Computed values

When CdCuSi3As5 (Cc, #9) is calculated with r2SCAN+rVV10, the ΔHf is -0.12 eV per atom.

We ran r²SCAN on SrMn2Ge (P4/nmm) and found that its ΔHf is -0.42 eV per atom.

We ran r2SCAN+rVV10 on Fe3Co2Ir (P-3m1) and found that its ΔHf is -0.19 eV per atom.

When PtIrCoFe (P4mm, #99) is calculated with r²SCAN, the ΔHf is -0.14 eV per atom.

When MgLiCsH4 (Pm, #6) is calculated with r²SCAN, the ΔHf is -0.35 eV per atom.

When Co2La2S5 (P-4m2, #115) is calculated with r2SCAN+rVV10, the ΔHf is -1.56 eV per atom.

When Au3BO4 (C2, #5) is calculated with r²SCAN, the ΔHf is -0.77 eV per atom.

We ran r²SCAN on ordered Mg0.125Zn0.875Co2S4 (P-43m, #215) and found that its ΔHf is -0.66 eV per atom.

When Ba3Zn3N4 (C2/m) is calculated with r²SCAN, the ΔHf is -0.38 eV per atom.

We ran r²SCAN on NbScO3 (P-1, #2) and found that its ΔHf is -3.18 eV per atom.

When PtSi2P4 (Pca21) is calculated with r2SCAN+rVV10, the ΔHf is -0.31 eV per atom.

We ran r²SCAN on TiTl4O4 (P21/m, #11) and found that its ΔHf is -1.59 eV per atom.

We ran r2SCAN+rVV10 on Sc2Ni2Te5 (C2/m, #12) and found that its ΔHf is -0.75 eV per atom.

We ran r²SCAN on Ga4O5 (Cm, #8) and found that its ΔHf is -1.89 eV per atom.

When SnZnLi14 (P4/mmm, #123) is calculated with r²SCAN, the ΔHf is -0.12 eV per atom.

We ran r²SCAN on La2Ba3Sb4 (P63/mcm, #193) and found that its ΔHf is -1.10 eV per atom.